According to GGA-PBEsol, La₂PtSe₄ (I4̄2d, tetragonal) has a theoretical band gap of 0.17 eV.